[r²SCAN on HSE06 geometries] wurtzite OZn [#186], molybdenum replacing zinc, charge +3, spin 1/2, about Cs symmetry, nucleus: O with 1 Mo at 1.79 Å and 2 Zn at 2.13 to 2.14 Å, 1.79 Å from the atom with the most spin (remark: in a test radical the isotropic part was over 25% off the all-electron value): isotropic hyperfine interaction with the oxygen-17 nucleus = 3.17 MHz, ¹⁷O dipolar hyperfine coupling T (A∥ = a_iso + 2T) = 1.92 MHz
[DD-PBE0 on HSE06 geometries] tetragonal O3SrTi, rhodium replacing titanium, charge +1, spin 1, about C1 symmetry, nucleus: O with 1 Rh at 1.86 Å, 1 Ti at 2.16 Å and 2 Sr at 2.69 Å, 1.86 Å from the atom with the most spin (remark: some of the distortion may be the host's own): isotropic hyperfine interaction with the oxygen-17 nucleus = -9.87 MHz, ¹⁷O dipolar hyperfine coupling T (A∥ = a_iso + 2T) = 13.6 MHz, CQ(¹⁷O) = -3.57 MHz, net spin within the atom's Voronoi cell = 0.332 electrons
[DD-PBE0 on HSE06 geometries] monoclinic HfO2 [#14], complex formed by copper at an interstitial site and barium replacing hafnium, charge 0, spin 1/2, about C1 symmetry, nucleus: O with 1 Cu at 1.93 Å and 3 Hf at 2.11 to 2.22 Å, 1.93 Å from the atom with the most spin: isotropic hyperfine interaction with the oxygen-17 nucleus = -39.9 MHz, ¹⁷O dipolar hyperfine coupling T (A∥ = a_iso + 2T) = -17.1 MHz, CQ(¹⁷O) = -3.24 MHz, net spin within the atom's Voronoi cell = 0.095 electrons
[r²SCAN on HSE06 geometries] bixbyite In2O3 [#206], complex formed by a missing indium atom and hafnium replacing indium, charge -1, spin 1/2, on the In site with 6 O at a mean 2.18 Å and the In site with 6 O at a mean 2.19 Å, about C1 symmetry, nucleus: O with 4 In at 2.14 to 2.27 Å, 2.67 Å from the atom with the most spin (remark: this charge is never the stable one; in a test radical the isotropic part was over 25% off the all-electron value): isotropic hyperfine interaction with the oxygen-17 nucleus = -5.42 MHz, ¹⁷O dipolar hyperfine coupling T (A∥ = a_iso + 2T) = -9.63 MHz